According to DFT (r2SCAN), Os migration by the vacancy mechanism in AuAl2 (Fm-3m) (on Al's site, paired with a vacancy of Al) has a Bader charge of Os (in the lowest state) of -2.28 e, a magnetic moment of Os (in the lowest state) of 0 μB, a relaxation volume (in the lowest state) of -4.0 Å³, a shortest Os-Al distance (in the lowest state) of 2.59 Å and a shortest Os-Au distance (in the lowest state) of 3.00 Å.